formula	space group	case	functional	remark	isotropic hyperfine parameter a for zirconium-91 [MHz]
monoclinic ZrO2	P21/c	Ta on Zr's site next to Y on Zr's site, charge -1, spin 1/2, about C1 symmetry, nucleus: Zr with 7 O at 2.05 to 2.28 Å, 3.43 Å from the atom with the most spin	HSE	hardly checked against measurements for such a metal; the isotropic part is numerically unsure by about 3 MHz; the isotropic part lacks core polarization	-12.0
zircon (ZrSiO4)	-	Y-for-Zr substitution (Y(Zr)), charge +1, spin 1, about C1 symmetry, nucleus: Zr with 8 O at 2.06 to 2.31 Å, 7.08 Å from the atom with the most spin	DD-PBE0 on HSE06 geometries	the isotropic part is numerically unsure by about 3 MHz; the isotropic part lacks core polarization	5.43
β-Ga2O3	C2/m	Li on Ga's site next to Zr on Ga's site, charge 0, spin 1/2, on the Ga site with 4 O at a mean 1.84 Å and the Ga site with 6 O at a mean 2.00 Å, about C1 symmetry, nucleus: Zr with 6 O at 1.92 to 2.29 Å, part of the defect, 4.48 Å from the atom with the most spin	HSE	the isotropic part is numerically unsure by about 3 MHz; the isotropic part lacks core polarization	-0.42
HfZrO4	Pc	C on O's site next to Mg on Hf's site, polar orthorhombic phase, Hf and Zr in alternate (001) planes, charge -1, spin 1/2, on the O site with 2 Hf and 1 Zr at a mean 2.11 Å, about C1 symmetry, nucleus: Zr with 6 O at 2.06 to 2.44 Å and 1 C at 2.31 Å, 2.31 Å from the atom with the most spin	r2SCAN on HSE06 geometries	the isotropic part is numerically unsure by about 3 MHz; the isotropic part lacks core polarization; in a test radical the isotropic part was over 25% off the all-electron value	-44.3
hexagonal La2O3	P-3m1	Zr-for-La substitution next to interstitial O (Zr(La)–O(i)), charge +2, spin 1/2, about C1 symmetry, nucleus: Zr with 6 O at 2.05 to 2.33 Å, part of the defect, 2.33 Å from the atom with the most spin	PBEsol on HSE06 geometries	the isotropic part is numerically unsure by about 3 MHz; the isotropic part lacks core polarization	7.61
cubic Y2O3	Ia-3	F-for-O substitution next to a Zr-for-Y substitution (F(O)–Zr(Y)), charge +1, spin 1/2, on the Y site with 6 O at a mean 2.28 Å, about C1 symmetry, nucleus: Zr with 5 O at 2.06 to 2.25 Å, part of the defect and with the most spin	r2SCAN on HSE06 geometries	hardly checked against measurements for such a metal; much of the isotropic part may be the PAW potential's error; the isotropic part is numerically unsure by about 3 MHz; the orbital term is left out, and may be large; the isotropic part lacks core polarization; in a test radical the isotropic part was over 25% off the all-electron value	-189
2H-AlN	-	Hf-for-Al substitution next to a Zr-for-Al substitution (Hf(Al)–Zr(Al)), charge +1, spin 1/2, about C1 symmetry, nucleus: Zr with 4 N at 2.04 to 2.10 Å, part of the defect and with the most spin	r2SCAN on HSE06 geometries	hardly checked against measurements for such a metal; much of the isotropic part may be the PAW potential's error; the isotropic part is numerically unsure by about 3 MHz; the orbital term is left out, and may be large; the isotropic part lacks core polarization; in a test radical the isotropic part was over 25% off the all-electron value	-35.3